First-principles data

Calculations on a Zn substitutional on Ga (ZnGa) in BaPd3Ga4 in P4/mmm (1 out of 16) with r2SCAN+SOC yield a density of states within about 0.4 eV of the Fermi energy of 0.420 states/eV per atom. Calculations on a neutral Sn vacancy defect (VSn) in Pd3Sn in I4/mmm (supercell of 32 atoms) with r2SCAN+SOC yield a density of states within about 0.4 eV of the Fermi energy of 0.448 states/eV per atom. With TM, we obtain for a Cr substitutional on Ti (CrTi) in Cu3Au-type TiIr3 (1 out of 8) a density of states within about 0.4 eV of the Fermi energy of 0.667 states/eV per atom. With GGA-PBEsol, we obtain for a neutral La-on-Ag antisite in La2AgSi in P21/m (32-atom cell) a density of states within about 0.4 eV of the Fermi energy of 0.993 states/eV per atom. With HSE, we obtain for Zr6CoSi2 in P31m a density of states within about 0.4 eV of the Fermi energy of 0.824 states/eV per atom. With r2SCAN+SOC, we obtain for La6SiP2S3 in C2/m a density of states within about 0.4 eV of the Fermi energy of 0.326 states/eV per atom. With vdW-DF-cx, we obtain for Ti6CuNi in P4/mmm a density of states within about 0.4 eV of the Fermi energy of 1.141 states/eV per atom. With GGA-PBEsol, we obtain for a Cd substitutional on Ga (CdGa) (2-fold site) in SrNi2Ga9 in P6/mmm (1 out of 18) a density of states within about 0.4 eV of the Fermi energy of 0.344 states/eV per atom. With GGA-PBEsol, we obtain for Cd3La4Ge in P4/mmm a density of states within about 0.4 eV of the Fermi energy of 0.983 states/eV per atom. Calculations on a Zn substitutional on Au (ZnAu) (4-fold site) in Sr2Au3Al4Sb in P-4m2 (1 out of 12) with vdW-DF3-opt2 yield a density of states within about 0.4 eV of the Fermi energy of 0.420 states/eV per atom. With MS0, we obtain for Hf3PdNiAuAl3 in P3 a density of states within about 0.4 eV of the Fermi energy of 0.544 states/eV per atom. With r²SCAN, we obtain for neutral antisite Zr on the Ta sublattice (ZrTa) (site 1 of 3) in ZrTaC2 in P3m1 (supercell of 36 atoms) a density of states within about 0.4 eV of the Fermi energy of 0.248 states/eV per atom. With r²SCAN, we obtain for a Sc substitutional on Zr (ScZr) (14-fold site) in Zr5Al2Sn in Fmmm (1 out of 20) a density of states within about 0.4 eV of the Fermi energy of 1.094 states/eV per atom. Calculations on a Pd substitutional on Ta (PdTa) in WC-type tantalum(III) nitride (dopant: Pd, 5.56%) with BEEF-vdW yield a density of states within about 0.4 eV of the Fermi energy of 0.144 states/eV per atom. Calculations on a neutral Mg vacancy defect (VMg) (7-fold site) in Mg8Pd2Sn3 in Cmmm (supercell of 26 atoms) with TM yield a density of states within about 0.4 eV of the Fermi energy of 0.352 states/eV per atom. Calculations on W substituting for Mn in Heusler Co2MnGa in Fm-3m (1 in 8) with BEEF-vdW yield a density of states within about 0.4 eV of the Fermi energy of 0.619 states/eV per atom, a spin polarization ratio near the Fermi energy of 48.90 %, a total magnetization of the cell of 31.59 μ_B and a max. atomic spin moment ms of 2.933 μ_B. Calculations on YLuCu4O8 in I-4 with r²SCAN yield a density of states within about 0.4 eV of the Fermi energy of 0.240 states/eV per atom, a spin polarization ratio near the Fermi energy of 87.63 %, a max. atomic spin moment ms of 0.322 μ_B and a mixing enthalpy with respect to I41/a LuCu2O4 and I41/a YCu2O4 of 0.235 meV per atom. With HISS, we obtain for Pb substituting for Bi (7-fold site) in La3HfBi5 in P63/mcm (10% Pb) a density of states within about 0.4 eV of the Fermi energy of 0.279 states/eV per atom. Calculations on AuIn2 in I4/mcm with r²SCAN yield a density of states within about 0.4 eV of the Fermi energy of 0.342 states/eV per atom. With rev-vdW-DF2, we obtain for Cl substituting for Se (next to 3 W) in TaW3S4Se4 in Pmm2 (1 in 8) a density of states within about 0.4 eV of the Fermi energy of 0.310 states/eV per atom. With DFT-LDA, we obtain for a Pd substitutional on Ni (PdNi) (11-fold site) in Ni2Sn in P6_3/mmc (1 out of 24) a density of states within about 0.4 eV of the Fermi energy of 0.595 states/eV per atom. Calculations on a neutral Cu vacancy defect (VCu) in Pt2Cu2Al in R-3m (supercell of 35 atoms) with r²SCAN yield a density of states within about 0.4 eV of the Fermi energy of 0.561 states/eV per atom. With HSE, we obtain for a Pb substitutional on Sn (PbSn) in BaAu2Sn in P6_3/mmc (1 out of 8) a density of states within about 0.4 eV of the Fermi energy of 0.386 states/eV per atom. With HSE, we obtain for neutral antisite Al on the Pt sublattice (AlPt) in RhPtAl2 in Cmmm (supercell of 32 atoms) a density of states within about 0.4 eV of the Fermi energy of 0.231 states/eV per atom.